DFT results

ZnSiN2 [R-3m], (11-20) surface, 4.3 Å film
functional: PBE+D3(BJ)
work function Φ: 4.52 eV

Ni-Fe compound NiFe, (001)-cut slab, approximately 8 Å thick, {311} in cubic notation
functional: DFT (PBEsol)
work function Φ: 4.26 eV

Co-Al compound CoAl4 [R-3m], (10-11) slab, t_film = 9.8 Å
functional: PW91
work function Φ: 3.89 eV

TiSi (titanium silicide) [P6_3/mmc], (10-10) slab, t_film = 8.9 Å
functional: DFT (PBEsol)
work function Φ: 4.37 eV